DFT results

SiO2 (amorphous, surface OH: 4.1 nm⁻²), band of the Si-O stretch of O bonded to Hf and Si (mixed with the Hf-O stretch of O bonded to Hf and Si; one mode per cell) at the reacting site before the step O-H* + O-HfI3* → (O)2HfI2* + HI (earlier: HfI4 binds at O-H and loses I as HI), supercell cross-section 1.5 nm² by r2SCAN+rVV10 (remark: one small patch, and a learned potential made the glass) -> d_avg of the bonds involved in the stretching mode 1.594 angstrom, Cartesian interatomic force constant along the bond 27.7 eV/Å², portion of the band attributable to the stated motion 60 %
β-Si3N4(0001) surface terminated with 6.0 NH2 and 6.0 NH per nm², band of the Si-N stretch of NH2 bonded to Si (mixed with the rock of NH2 bonded to Si; one mode per cell) at the reacting site after the step N-MoCl4* + NH3 → N-MoCl3(NH2)* + HCl (earlier: MoCl5 binds at N-H and loses Cl as HCl; one surface proton had also moved), supercell cross-section 1.5 nm² by rev-vdW-DF2 (remark: the product may have lower forms) -> d_avg of the bonds involved in the stretching mode 1.713 angstrom
Ru(0001) covered by a quarter monolayer of hcp-hollow O in a (2×2) structure, band of the antisymmetric C-H stretch of CH3 bonded to N (the highest in wavenumber of 3 such; 9 modes per cell) at the reacting site after the step Hf(NMe2)4 → Hf(NMe2)3* + NMe2*, supercell cross-section 1.0 nm² by rev-vdW-DF2 (remark: the product may have lower forms) -> d_avg of the bonds involved in the stretching mode 1.102 angstrom
Si(111) with a full monolayer of H in on-top sites, band of the symmetric Si-C stretch of CH3 bonded to Si (mixed with the bend of SiH bonded to three Si; one mode per cell) at the reacting site after the step Si-H* + SiMe3(NMe2) → Si-SiMe3* + HNMe2, supercell cross-section 1.2 nm² by DFT-PBEsol (remark: the product may have lower forms) -> d_avg of the bonds involved in the stretching mode 1.877 angstrom
bare AlN(10-10), band of the Al-O stretch of O bonded to Al and Mo (mixed with the Mo-O stretch of O bonded to Al and Mo; one mode per cell) at the reacting site after the step MoO2Cl2 → MoO2Cl* + Cl*, 0.9 nm² cell by DFT-PBEsol (remark: the product may have lower forms) -> d_avg of the bonds involved in the stretching mode 1.769 angstrom
hydroxylated α-Al2O3(1-102), with 4.1 terminal OH and 4.1 bridging OH per nm², band of the Al-O stretch of OH bonded to Al (5 modes per cell), 1.2 nm² cell by rev-vdW-DF2 -> d_avg of the bonds involved in the stretching mode 1.806 angstrom
bare Ir(111), band of the C-C stretch of CH2 bonded to C and Ir (one mode per cell) at the reacting site after the step Ru(EtCp)2 → C14H17Ru* + H* (Ru(EtCp)2 dissociates at a C-H bond of an ethyl's CH3), 1.0 nm² cell by DFT-PBEsol (remark: the product may have lower forms) -> d_avg of the bonds involved in the stretching mode 1.524 angstrom